First-principles data

aqueous [Co(C2H3O2)(H2O)5]⁺, octahedral, quartet, ligand bound by 1 carboxyl O; ligand, in any protonation state: acetate | B3LYP-D4/C-PCM with 12 explicit outer waters | average bond distance between Co and the carboxyl O of the ligand 2.095 Å | mean Co–O(aqua) distance 2.141 Å | number of H-bonds donated by the solute to the outer waters 9 | no. of H-bonds accepted from outer H₂O 4